Simulation summary

H-occupied O vacancy in amorphous Sn-Zn oxide with Sn:Zn = 1:2, q = +1, H–Zn = 1.73 Å, H–Sn = 1.99 Å, nearest O at 2.50 Å from H by r²SCAN (remark: a learned potential made the glass; this method's wavenumbers just missed their lab check) → highest harmonic vibrational frequency of H 1310 cm-1, H Bader charge -0.46 e
H-occupied O vacancy in amorphous In-Mg oxide with In:Mg = 5:1, H bound to a pair of In atoms at distances of 2.05 and 2.16 Å, q = +1, no O closer to H than the one at 2.56 Å by r²SCAN (remark: a learned potential made the glass; this method's wavenumbers just missed their lab check) → highest harmonic vibrational frequency of H 963 cm-1, H Bader charge -0.50 e
H-occupied O vacancy in amorphous In-Al oxide with In:Al = 2:1, H bound to a pair of In atoms at distances of 1.82 and 2.02 Å, q = -1, no O closer to H than the one at 2.63 Å by r²SCAN (remark: a learned potential made the glass; this method's wavenumbers just missed their lab check) → highest harmonic vibrational frequency of H 1490 cm-1, H Bader charge -0.45 e
an O vacancy holding one H in amorphous Ga-Sn-Zn oxide (Ga:Sn:Zn = 1:2:4), charge -1, with H bonded to Ga at 1.55 Å, and 2.75 Å from the nearest O by r²SCAN (remark: a learned potential made the glass; this method's wavenumbers just missed their lab check) → highest harmonic vibrational frequency of H 1968 cm-1, H Bader charge -0.41 e
H_i defect in amorphous In-Sn-Zn oxide, cation ratio In:Sn:Zn = 4:1:1, H bound to a pair of In atoms at distances of 1.77 and 1.79 Å, q = -1, no O closer to H than the one at 2.26 Å by r²SCAN (remark: a learned potential made the glass; this method's wavenumbers just missed their lab check) → highest harmonic vibrational frequency of H 2046 cm-1, H Bader charge -0.43 e
one H substituting for O in amorphous In-Ga-Zn oxide (In:Ga:Zn = 3:1:1), H bound to a pair of Zn atoms at distances of 1.60 and 1.68 Å, q = -1, no O closer to H than the one at 2.60 Å by r²SCAN (remark: a learned potential made the glass; this method's wavenumbers just missed their lab check) → highest harmonic vibrational frequency of H 1904 cm-1, H Bader charge -0.45 e
O vacancy occupied by a single H atom in a-SnO2, H bound to a pair of Sn atoms at distances of 1.74 and 2.05 Å, q = -1, no O closer to H than the one at 2.39 Å by r²SCAN (remark: a learned potential made the glass; this method's wavenumbers just missed their lab check) → highest harmonic vibrational frequency of H 1765 cm-1, H Bader charge -0.40 e
an O vacancy holding one H in amorphous In-Sn oxide (In:Sn = 1:1), charge +1, with H bonded to In at 2.01 Å, Sn at 2.02 Å, and 2.51 Å from the nearest O by r²SCAN (remark: a learned potential made the glass; this method's wavenumbers just missed their lab check) → highest harmonic vibrational frequency of H 1101 cm-1, H Bader charge -0.50 e